Calculated properties

| Formula | Symmetry | Case | Functional | Result |
|---|---|---|---|---|
| Ag4Cu5O10 | C2/m | - | r²SCAN+DMFT at 600 K, paramagnetic | largest instantaneous local moment along one axis by DMFT 1.01 μB; paramagnet's largest lasting local moment along one axis by DMFT 0.49 μB; paramagnet's gap by DMFT 0.0 eV |
| tetragonal BiFeO3 | - | - | PBEsol+DMFT at 600 K, paramagnetic | largest instantaneous local moment along one axis by DMFT 4.70 μB; paramagnet's largest lasting local moment along one axis by DMFT 4.67 μB; gap of the paramagnet by DMFT 2.0 eV |
| LuMn4Si2 | P42/mnm | double counting: fixed, bands: r2scan, kelvin: 600 | r²SCAN+DMFT at 600 K with a fixed double counting, paramagnetic | largest instantaneous local moment along one axis by DMFT 2.61 μB |
| BaTcO3 (barium technetium oxide) | No. 221 | double counting: fixed, bands: r2scan, kelvin: 600 | r²SCAN+DMFT at 600 K with a fixed double counting, paramagnetic | largest instantaneous local moment along one axis by DMFT 2.53 μB |
| Co2As2O5 | P-1 | - | PBEsol+DMFT at 600 K, paramagnetic | largest instantaneous local moment along one axis by DMFT 2.91 μB; paramagnet's largest lasting local moment along one axis by DMFT 2.89 μB; gap of the paramagnet by DMFT 3.4 eV |
| In3CrO6 (indium chromium oxide) | No. 148 | - | r²SCAN+DMFT at 600 K, paramagnetic | largest instantaneous local moment along one axis by DMFT 3.06 μB; paramagnet's largest lasting local moment along one axis by DMFT 2.93 μB; gap of the paramagnet by DMFT 2.1 eV |
| LuVO3 perovskite | - | - | r²SCAN+DMFT at 600 K, paramagnetic | largest instantaneous local moment along one axis by DMFT 2.12 μB; paramagnet's largest lasting local moment along one axis by DMFT 1.92 μB; gap of the paramagnet by DMFT 1.3 eV |
| GdCu2O4 | C2/c | - | r²SCAN+DMFT at 600 K, paramagnetic | largest instantaneous local moment along one axis by DMFT 0.91 μB; paramagnet's largest lasting local moment along one axis by DMFT 0.71 μB |